vacancy-compensated Ba-doped ZrO2 in the antipolar Pbca structure, 6.25% Ba on cation sites, 3.12% V_O on O sites, clamped to the polar phase's (111) plane at 0% biaxial strain, in its own lowest orientation, one quasi-random Zr30Ba2O62 cell by r²SCAN+rVV10 → average AIM (Bader) charge of Ba 1.54 e, average AIM (Bader) charge of Zr 2.68 e, average AIM (Bader) charge of O -1.34 e